Relaxed structures from a DFT study of Na on Cd's site at the Cd core of the Frank partial of interstitial type in CdTe (F-43m)

They can include metastable forms and reference structures, such as a clean host or a free molecule. Learned potentials proposed many of the starting structures, and made any amorphous part.

The defect in the dipole's cell (Cd311NaTe312, net moment 0.2 μB), relaxed in r2SCAN:
624
Lattice="24.1519 -24.6526 0.0031 23.9229 24.6526 -0.1369 0 0 18.5481" pbc="T T T"
Te 25.309 3.314 -0.056
Te 33.5 3.31 -0.094
Cd 28.031 4.237 -0.067
Te 19.865 7.14 -0.062
Te 28.038 7.094 -0.086
Cd 22.589 8.011 -0.077
Cd 30.706 8.117 -0.107
Te 22.677 10.864 -0.092
Te 30.759 10.99 -0.116
Cd 25.37 11.794 -0.104
Cd 17.415 12.2 -0.076
Cd 33.288 12.334 -0.125
Te 27.934 -15.604 -0.028
Cd 30.624 -14.745 -0.025
Te 14.692 -12.558 0.012
Te 30.639 -11.928 -0.032
Te 22.64 -11.825 -0.029
Cd 17.255 -11.272 -0.01
Cd 33.408 -11.319 -0.033
Cd 25.311 -10.844 -0.035
Te 9.508 -9.483 0.003
Te 33.37 -8.465 -0.042
Te 17.364 -8.426 -0.009
Cd 12.057 -8.168 0.023
Te 25.354 -8.004 -0.037
Cd 36.143 -7.904 -0.046
Cd 19.939 -7.169 -0.024
Cd 28.059 -7.099 -0.041
Te 12.228 -5.342 0.049
Cd 6.774 -5.106 0.013
Te 36.085 -5.024 -0.045
Te 19.969 -4.309 -0.024
Te 28.124 -4.248 -0.043
Cd 30.866 -3.419 -0.048
Cd 22.644 -3.309 -0.032
Te 6.72 -2.286 -0.001
Te 22.615 -0.451 -0.039
Te 30.911 -0.53 -0.028
Cd 17.059 0.313 -0.034
Cd 25.333 0.461 -0.032
Te 17.016 3.326 0.018
Cd 19.744 4.255 -0.037
Te 11.859 8.566 0.024
Cd 14.7 8.781 -0.032
Te 14.639 11.65 -0.05
Cd 11.827 5.808 0.294
Cd 40.483 -1.462 2.023
Te 8.094 1.557 2.006
Te 43.12 -2.351 2.142
Cd 13.675 -1.041 2.089
Te 40.343 1.353 2.079
Cd 45.473 2.387 2.108
Cd 34.569 8.658 2.15
Te 40.234 -5.778 2.174
Cd 42.992 -5.164 2.182
Te 16.011 -4.69 2.235
Cd 8.071 -1.242 2.224
Cd 5.396 2.402 2.179
Te 12.859 4.117 2.235
Cd 32.133 4.301 2.249
Te 37.343 4.481 2.185
Cd 39.925 5.729 2.187
Te 23.959 7.08 2.245
Te 32.1 7.197 2.208
Cd 26.662 8.02 2.234
Te 26.728 10.871 2.215
Te 18.644 11.085 2.243
Te 34.697 11.507 2.174
Cd 21.375 11.865 2.228
Cd 29.391 11.9 2.202
Te 21.415 14.703 2.206
Te 29.458 14.753 2.19
Cd 24.104 15.606 2.197
Cd 32.045 15.96 2.192
Cd 16.087 16.053 2.213
Te 24.107 18.441 2.172
Cd 26.76 19.42 2.179
Cd 24.118 23.23 2.155
Te 24.188 -23.252 2.259
Te 21.38 -19.45 2.287
Cd 24.007 -18.419 2.288
Te 16.003 -16.103 2.325
Te 31.93 -15.736 2.281
Te 23.962 -15.594 2.288
Cd 18.599 -14.918 2.303
Cd 26.621 -14.622 2.283
Te 34.692 -12.332 2.309
Te 18.658 -12.085 2.305
Cd 13.292 -11.765 2.326
Te 26.645 -11.793 2.286
Cd 21.27 -10.931 2.291
Cd 29.347 -10.907 2.284
Te 37.433 -9.03 2.262
Te 21.321 -8.084 2.289
Te 29.392 -8.071 2.28
Cd 15.949 -7.548 2.276
Cd 32.145 -7.316 2.273
Cd 23.992 -7.079 2.284
Te 8.23 -5.863 2.308
Te 32.198 -4.443 2.272
Te 24.043 -4.229 2.278
Cd 34.981 -3.715 2.274
Cd 18.564 -3.399 2.294
Cd 26.753 -3.311 2.277
Te 2.833 -2.395 2.315
Te 35.043 -0.754 2.316
Te 18.505 -0.513 2.293
Te 26.768 -0.456 2.272
Cd 29.497 0.444 2.278
Cd 21.207 0.472 2.276
Te 21.164 3.335 2.279
Te 29.443 3.309 2.253
Cd 23.903 4.227 2.265
Cd 15.649 4.592 2.26
Te 5.06 5.213 2.268
Cd 7.706 6.109 2.276
Te 15.841 7.511 2.273
Cd 18.593 8.225 2.256
Cd 13.348 12.756 2.264
Te 13.433 -8.927 2.357
Cd 10.807 -4.605 2.365
Cd 10.544 9.496 2.372
Te 10.88 -1.768 2.463
Cd 37.83 1.941 3.215
Cd 41.633 2.209 4.444
Cd 11.785 5.484 4.445
Cd 25.513 -22.237 4.522
Cd 38.913 -4.873 4.519
Te 39.143 -2.072 4.454
Cd 44.387 -1.422 4.472
Cd 33.535 0.397 4.506
Te 4.01 1.445 4.469
Te 44.3 1.385 4.459
Cd 8.986 2.365 4.536
Te 41.373 5.014 4.486
Cd 35.861 5.137 4.527
Te 28.048 7.095 4.548
Te 35.951 7.968 4.509
Cd 30.717 8.126 4.528
Cd 38.495 9.291 4.499
Te 22.683 10.866 4.545
Te 30.765 10.995 4.519
Cd 25.374 11.802 4.533
Cd 33.308 12.311 4.499
Te 25.431 14.647 4.513
Te 17.368 15.012 4.536
Cd 28.092 15.646 4.508
Cd 20.118 15.694 4.524
Te 20.135 18.516 4.497
Te 28.112 18.487 4.485
Cd 22.817 19.41 4.497
Te 22.862 22.242 4.475
Te 25.305 -19.412 4.591
Cd 20.057 -18.542 4.609
Cd 27.943 -18.433 4.587
Te 20 -15.73 4.62
Te 27.927 -15.613 4.593
Cd 22.631 -14.66 4.61
Cd 30.612 -14.748 4.58
Te 14.702 -12.53 4.639
Te 30.636 -11.929 4.6
Te 22.638 -11.828 4.612
Cd 33.396 -11.289 4.625
Cd 17.258 -11.234 4.611
Cd 25.308 -10.846 4.606
Te 9.513 -9.498 4.646
Te 17.348 -8.389 4.595
Te 33.37 -8.445 4.602
Te 25.354 -8.006 4.604
Cd 36.152 -7.932 4.584
Cd 19.94 -7.176 4.605
Cd 28.058 -7.1 4.601
Cd 6.802 -5.072 4.603
Te 36.095 -5.042 4.583
Te 19.981 -4.316 4.593
Te 28.124 -4.249 4.599
Cd 14.696 -3.944 4.626
Cd 30.87 -3.433 4.592
Cd 22.654 -3.304 4.591
Te 6.837 -2.242 4.565
Cd 4.154 -1.374 4.6
Te 30.857 -0.539 4.617
Te 22.637 -0.448 4.583
Cd 36.91 -0.372 4.553
Cd 17.107 0.413 4.618
Cd 25.36 0.462 4.588
Te 25.317 3.316 4.582
Te 16.97 3.367 4.579
Te 33.566 3.356 4.558
Cd 28.036 4.237 4.571
Cd 19.726 4.256 4.588
Te 8.977 5.17 4.598
Te 19.863 7.141 4.577
Cd 22.589 8.012 4.564
Te 11.842 8.328 4.623
Cd 14.651 8.746 4.574
Te 14.602 11.612 4.581
Cd 17.379 12.175 4.556
Cd 12.035 -8.128 4.675
Te 14.591 -1.086 4.677
Te 12.143 -5.293 4.75
Te 11.726 1.764 4.942
Cd 11.568 -1.096 5.087
Cd 37.79 1.895 6.066
Cd 45.6 2.393 6.746
Te 40.239 -5.803 6.85
Cd 42.998 -5.181 6.826
Te 43.142 -2.37 6.806
Cd 40.515 -1.46 6.837
Te 40.426 1.344 6.84
Te 7.679 1.399 6.795
Cd 39.935 5.751 6.789
Cd 34.544 8.698 6.844
Te 34.688 11.536 6.835
Cd 29.394 11.9 6.839
Te 21.416 14.697 6.84
Te 29.452 14.752 6.829
Cd 24.108 15.6 6.832
Cd 32.035 15.964 6.821
Te 24.13 18.436 6.808
Cd 26.785 19.421 6.803
Cd 24.163 23.24 6.768
Te 24.31 -23.239 6.876
Te 21.403 -19.451 6.916
Te 29.205 -19.398 6.918
Cd 24.025 -18.42 6.909
Te 16.004 -16.085 6.949
Te 31.908 -15.705 6.909
Te 23.977 -15.596 6.921
Cd 18.598 -14.901 6.932
Cd 26.638 -14.63 6.918
Te 34.695 -12.388 6.916
Te 18.648 -12.067 6.932
Te 26.648 -11.8 6.921
Cd 21.264 -10.926 6.929
Cd 29.348 -10.917 6.921
Te 37.431 -9.053 6.897
Te 21.312 -8.079 6.926
Te 29.393 -8.077 6.919
Cd 15.979 -7.606 6.943
Cd 32.144 -7.314 6.925
Cd 23.983 -7.074 6.917
Te 8.17 -5.857 6.95
Te 16.098 -4.756 6.928
Te 32.21 -4.44 6.915
Te 24.029 -4.224 6.915
Cd 35.007 -3.775 6.926
Cd 18.613 -3.382 6.911
Cd 26.739 -3.309 6.913
Te 2.88 -2.392 6.906
Te 35.111 -0.79 6.903
Te 18.551 -0.504 6.912
Te 26.757 -0.454 6.916
Cd 21.24 0.479 6.9
Cd 29.48 0.45 6.941
Cd 5.073 2.445 6.869
Te 21.157 3.342 6.906
Te 29.446 3.313 6.893
Cd 23.896 4.229 6.896
Cd 32.135 4.307 6.862
Te 37.354 4.516 6.864
Cd 7.714 6.156 6.903
Te 23.965 7.082 6.88
Te 32.095 7.204 6.853
Te 15.813 7.499 6.909
Cd 26.667 8.022 6.865
Cd 18.586 8.219 6.893
Cd 10.541 9.421 6.913
Te 26.73 10.873 6.851
Te 18.636 11.077 6.874
Cd 21.37 11.858 6.861
Cd 13.343 12.737 6.903
Cd 16.086 16.028 6.864
Cd 13.298 -11.774 6.961
Te 13.446 -8.941 6.973
Cd 8.082 -1.414 6.952
Cd 15.911 4.547 6.97
Cd 10.699 -4.528 7.082
Te 12.982 4.729 7.1
Te 10.755 -1.759 7.598
Te 12.018 2.145 7.651
Te 14.542 -0.915 8.817
Cd 9.218 2.526 8.803
Te 38.975 -2.026 9.101
Cd 44.443 -1.421 9.111
Te 44.361 1.39 9.063
Cd 41.741 2.351 9.119
Te 41.407 5.117 9.104
Te 35.973 7.905 9.14
Cd 38.497 9.275 9.138
Cd 28.082 15.634 9.148
Te 20.157 18.52 9.139
Te 28.083 18.471 9.136
Cd 22.837 19.418 9.126
Te 22.917 22.248 9.099
Cd 25.469 -22.228 9.243
Te 25.287 -19.406 9.238
Cd 20.11 -18.504 9.239
Cd 27.925 -18.433 9.239
Te 20.016 -15.698 9.248
Te 27.927 -15.615 9.242
Cd 30.618 -14.762 9.246
Cd 22.649 -14.649 9.24
Te 30.63 -11.946 9.24
Te 22.642 -11.82 9.244
Cd 33.4 -11.348 9.237
Cd 25.312 -10.841 9.237
Te 33.362 -8.497 9.229
Te 25.347 -8.003 9.235
Cd 36.144 -7.974 9.223
Cd 19.942 -7.164 9.246
Cd 28.051 -7.098 9.23
Te 36.095 -5.098 9.233
Cd 38.919 -4.833 9.177
Te 19.971 -4.304 9.247
Te 28.119 -4.247 9.228
Cd 14.671 -3.759 9.156
Cd 30.864 -3.426 9.228
Cd 22.647 -3.306 9.237
Te 30.928 -0.531 9.225
Te 22.621 -0.448 9.231
Cd 36.961 0.097 9.181
Cd 17.058 0.313 9.24
Cd 25.341 0.461 9.232
Te 3.948 1.427 9.227
Te 25.311 3.316 9.215
Te 33.542 3.374 9.208
Cd 28.031 4.242 9.208
Cd 19.743 4.256 9.236
Cd 35.872 5.045 9.24
Te 9.052 5.266 9.214
Te 19.864 7.141 9.211
Te 28.04 7.098 9.188
Cd 22.589 8.012 9.198
Cd 30.708 8.124 9.172
Cd 14.695 8.778 9.242
Te 22.677 10.865 9.183
Te 30.762 10.996 9.159
Te 14.635 11.648 9.222
Cd 25.37 11.794 9.17
Cd 17.413 12.186 9.199
Cd 33.292 12.336 9.154
Te 25.421 14.638 9.154
Te 17.392 15.017 9.179
Cd 20.141 15.701 9.164
Te 14.694 -12.538 9.283
Cd 17.258 -11.262 9.261
Te 9.509 -9.48 9.279
Te 17.366 -8.416 9.263
Cd 12.058 -8.165 9.298
Te 12.227 -5.339 9.323
Cd 6.775 -5.109 9.286
Te 6.721 -2.288 9.271
Cd 4.062 -1.393 9.262
Cd 33.637 0.458 9.305
Te 17.015 3.327 9.292
Te 11.855 8.563 9.296
Cd 11.822 5.806 9.568
Cd 37.734 1.887 11.065
Te 8.084 1.556 11.281
Te 43.135 -2.356 11.411
Cd 40.521 -1.38 11.358
Cd 13.674 -1.041 11.364
Te 40.535 1.42 11.441
Cd 45.528 2.394 11.414
Cd 24.136 23.224 11.446
Te 24.233 -23.258 11.547
Cd 32.088 -7.418 11.548
Te 40.258 -5.811 11.473
Cd 43.012 -5.165 11.461
Te 16.012 -4.688 11.508
Cd 26.746 -3.312 11.55
Cd 8.069 -1.243 11.498
Te 26.765 -0.457 11.539
Cd 29.495 0.439 11.53
Cd 21.21 0.471 11.547
Cd 5.382 2.396 11.454
Te 29.437 3.305 11.524
Te 12.857 4.117 11.509
Cd 23.902 4.226 11.536
Cd 32.12 4.31 11.538
Cd 15.647 4.592 11.535
Te 37.433 4.624 11.548
Te 5.05 5.208 11.541
Cd 40.031 5.792 11.457
Cd 7.696 6.1 11.549
Te 23.959 7.079 11.518
Te 32.097 7.206 11.49
Te 15.839 7.511 11.547
Cd 26.662 8.021 11.509
Cd 18.592 8.222 11.532
Cd 34.56 8.682 11.457
Te 26.729 10.872 11.49
Te 18.643 11.082 11.522
Te 34.693 11.528 11.466
Cd 21.374 11.861 11.504
Cd 29.392 11.902 11.478
Cd 13.344 12.741 11.543
Te 21.416 14.699 11.488
Te 29.458 14.755 11.465
Cd 24.106 15.601 11.474
Cd 16.086 16.021 11.498
Cd 32.047 15.959 11.47
Te 24.114 18.434 11.455
Cd 26.766 19.416 11.455
Te 21.387 -19.448 11.571
Cd 24.015 -18.427 11.564
Te 16.028 -16.052 11.592
Te 31.923 -15.745 11.556
Te 23.96 -15.603 11.564
Cd 18.626 -14.891 11.576
Cd 26.618 -14.64 11.557
Te 34.688 -12.345 11.584
Te 18.664 -12.063 11.578
Cd 13.294 -11.758 11.602
Te 26.623 -11.814 11.56
Cd 29.325 -10.953 11.558
Cd 21.277 -10.92 11.564
Te 37.43 -9.047 11.551
Te 13.434 -8.92 11.633
Te 21.319 -8.076 11.563
Te 29.337 -8.121 11.554
Cd 15.951 -7.545 11.551
Cd 23.991 -7.076 11.558
Te 8.23 -5.864 11.583
Cd 10.807 -4.605 11.64
Te 32.088 -4.556 11.553
Te 24.038 -4.228 11.551
Cd 34.88 -3.997 11.585
Cd 18.566 -3.398 11.568
Te 2.851 -2.4 11.597
Te 34.652 -1.063 11.626
Te 18.507 -0.513 11.565
Te 21.164 3.334 11.552
Cd 10.538 9.484 11.647
Te 10.879 -1.767 11.738
Cd 36.94 -0.229 13.061
Te 39.048 -2.038 13.676
Cd 44.382 -1.429 13.748
Cd 11.783 5.483 13.719
Cd 25.517 -22.237 13.829
Cd 38.896 -4.837 13.76
Te 6.842 -2.241 13.844
Te 4.014 1.445 13.758
Te 44.365 1.382 13.767
Cd 41.744 2.293 13.805
Cd 8.983 2.364 13.81
Te 33.552 3.313 13.82
Cd 28.028 4.231 13.844
Te 41.412 5.077 13.795
Te 28.046 7.091 13.823
Te 35.953 7.937 13.796
Cd 22.589 8.009 13.838
Cd 30.713 8.128 13.809
Cd 38.49 9.283 13.766
Te 22.683 10.864 13.821
Te 30.762 10.997 13.798
Cd 25.374 11.801 13.808
Cd 17.379 12.171 13.836
Cd 33.305 12.315 13.794
Te 25.432 14.646 13.791
Te 17.37 15.008 13.825
Cd 28.093 15.645 13.784
Cd 20.117 15.699 13.802
Te 20.139 18.521 13.785
Te 28.114 18.486 13.765
Cd 22.823 19.409 13.776
Te 22.862 22.24 13.757
Te 25.303 -19.413 13.876
Cd 20.103 -18.515 13.906
Cd 27.942 -18.439 13.865
Te 20.014 -15.709 13.898
Te 27.924 -15.62 13.871
Cd 30.61 -14.759 13.857
Cd 22.645 -14.65 13.888
Te 14.699 -12.536 13.914
Te 30.63 -11.942 13.876
Te 22.636 -11.822 13.889
Cd 33.392 -11.308 13.903
Cd 17.254 -11.237 13.887
Cd 25.307 -10.847 13.884
Te 9.512 -9.495 13.928
Te 33.362 -8.467 13.88
Te 17.346 -8.391 13.871
Te 25.342 -8.009 13.881
Cd 36.147 -7.95 13.882
Cd 19.938 -7.178 13.882
Cd 28.046 -7.109 13.882
Cd 6.803 -5.072 13.879
Te 36.082 -5.072 13.929
Te 19.979 -4.318 13.868
Te 28.099 -4.261 13.876
Cd 14.697 -3.945 13.902
Cd 30.842 -3.437 13.879
Cd 22.652 -3.307 13.867
Cd 4.159 -1.374 13.885
Te 22.635 -0.451 13.856
Te 30.8 -0.548 13.893
Cd 17.108 0.412 13.892
Cd 25.359 0.457 13.86
Te 25.31 3.311 13.855
Te 16.969 3.366 13.853
Cd 19.726 4.254 13.862
Cd 35.824 5.102 13.87
Te 8.974 5.169 13.872
Te 19.863 7.139 13.852
Te 11.841 8.326 13.9
Cd 14.65 8.745 13.851
Te 14.601 11.611 13.863
Cd 12.036 -8.129 13.954
Te 12.144 -5.294 14.026
Te 14.591 -1.086 13.951
Cd 33.511 0.311 13.988
Te 11.725 1.764 14.215
Cd 37.827 2.05 14.269
Cd 11.568 -1.095 14.362
Te 40.22 1.381 15.989
Te 40.218 -5.773 16.104
Cd 42.974 -5.155 16.093
Te 43.065 -2.341 16.053
Cd 40.425 -1.429 16.094
Te 7.685 1.399 16.074
Cd 45.59 2.382 16.091
Cd 32.123 4.289 16.11
Te 37.399 4.275 16.083
Cd 39.864 5.725 16.061
Te 32.094 7.191 16.126
Cd 26.666 8.018 16.138
Cd 34.551 8.673 16.13
Te 26.728 10.869 16.126
Te 34.692 11.513 16.118
Cd 21.371 11.86 16.136
Cd 29.389 11.9 16.116
Te 21.417 14.699 16.117
Te 29.45 14.752 16.105
Cd 24.108 15.604 16.108
Cd 32.031 15.969 16.099
Cd 16.077 16.058 16.137
Te 24.129 18.439 16.091
Cd 26.785 19.422 16.081
Cd 24.156 23.241 16.052
Te 24.304 -23.238 16.181
Te 21.412 -19.457 16.218
Te 29.209 -19.395 16.197
Cd 24.031 -18.419 16.198
Te 15.989 -16.106 16.216
Te 31.91 -15.702 16.189
Te 23.978 -15.595 16.203
Cd 18.584 -14.914 16.205
Cd 26.64 -14.629 16.196
Te 34.696 -12.385 16.199
Te 18.64 -12.077 16.207
Cd 13.299 -11.785 16.238
Te 26.65 -11.798 16.198
Cd 21.256 -10.933 16.206
Cd 29.351 -10.913 16.195
Te 37.428 -9.048 16.195
Te 21.306 -8.085 16.204
Te 29.398 -8.075 16.193
Cd 15.978 -7.611 16.22
Cd 32.149 -7.3 16.194
Cd 23.977 -7.08 16.198
Te 8.17 -5.854 16.227
Te 16.097 -4.76 16.203
Te 32.209 -4.429 16.186
Te 24.021 -4.231 16.194
Cd 34.984 -3.642 16.22
Cd 18.612 -3.385 16.187
Cd 26.73 -3.317 16.194
Te 2.873 -2.391 16.186
Cd 8.086 -1.413 16.23
Te 35.105 -0.703 16.154
Te 18.55 -0.507 16.186
Te 26.734 -0.462 16.199
Cd 29.457 0.434 16.224
Cd 21.241 0.476 16.174
Cd 5.081 2.449 16.154
Te 21.156 3.339 16.18
Te 29.431 3.301 16.164
Cd 23.895 4.225 16.172
Cd 15.913 4.547 16.244
Cd 7.718 6.159 16.179
Te 23.963 7.078 16.155
Te 15.815 7.499 16.184
Cd 18.587 8.219 16.169
Cd 10.543 9.424 16.191
Te 18.637 11.077 16.153
Cd 13.344 12.743 16.186
Te 13.446 -8.95 16.25
Cd 10.701 -4.528 16.357
Te 12.983 4.73 16.373
Te 10.759 -1.759 16.875
Te 12.022 2.145 16.924
Na 37.55 0.771 17.661
Te 14.543 -0.917 18.091
Cd 9.227 2.529 18.078
Te 44.214 1.395 18.344
Cd 41.569 2.351 18.265
Cd 38.914 -4.736 18.414
Cd 14.671 -3.76 18.43
Te 38.874 -1.945 18.361
Cd 44.384 -1.421 18.357
Cd 33.644 0.336 18.405
Cd 35.807 4.962 18.366
Te 41.356 5.12 18.384
Te 35.998 7.814 18.403
Cd 38.504 9.253 18.412
Te 25.421 14.638 18.429
Te 17.389 15.033 18.447
Cd 28.08 15.635 18.423
Cd 20.137 15.715 18.433
Te 20.14 18.536 18.403
Te 28.083 18.473 18.412
Cd 22.821 19.431 18.397
Te 22.87 22.263 18.365
Cd 25.479 -22.22 18.535
Te 25.3 -19.399 18.522
Cd 20.075 -18.517 18.516
Cd 27.936 -18.421 18.519
Te 19.998 -15.708 18.523
Cd 22.634 -14.656 18.515
Cd 4.061 -1.39 18.538
Te 3.952 1.43 18.509
Te 9.057 5.268 18.489
